## ordered MgSe$_{0.5}$Te$_{0.5}$ (R3m), (0001)-plane biaxial strain: -3.6%
HSE06 results
calculated smallest direct gap: 2.422 eV
energy relative to the unstrained cell: 19.76 meV/atom
mean in-plane stress, positive in tension: -3.022 GPa

## CsIrTe2 (P63/mmc)
optB88-vdW results
calculated smallest direct gap: 0.915 eV

## Rb2Zn2PAs (P-6m2), on the lattice of K2Zn2PAs
M06-SX results
calculated smallest direct gap: 1.478 eV

## CdHgZn$_{6}$S$_{8}$ (P3m1)
DD-r2SCANH results
calculated smallest direct gap: 2.269 eV

## Al$_{2}$Te$_{3}$ (dialuminum tritelluride) (Cc), pressurized to 1.5 GPa
TPSSh results
calculated smallest direct gap: 2.125 eV
experiment: Al2Te3 (hexagonal, P63mc) at ambient pressure: band gap 2.2 eV

## B$_{2}$PN (R3m)
PBE0 results
calculated smallest direct gap: 3.098 eV

## Mg2Zn3STe4 (R3m), +1.5% biaxial strain in the (11-20) plane, other dimensions held
CAM-B3LYP results
calculated smallest direct gap: 4.417 eV

## Ba$_{3}$Lu$_{2}$S$_{6}$ (I4/mmm)
HSE06 results
calculated smallest direct gap: 2.419 eV
hole mass (harmonic mean over directions): 0.650 m_e

## Al4PAs3 (R3m), +2% biaxial strain in the (0001) plane
DD-r2SCANH results
calculated smallest direct gap: 2.704 eV

## Rb2Sc2F4Br3Cl (I4mm), -4.5% biaxial strain in the (001) plane, other dimensions held
HSE06 results
calculated smallest direct gap: 5.254 eV

## TeSe$_{3}$O (P1), (010)-plane biaxial strain: -2%
r2SCAN50 results
calculated smallest direct gap: 4.652 eV

## InB3N4 (P-43m), +2% biaxial strain in the (111) plane
PBEsol results
calculated smallest direct gap: 3.204 eV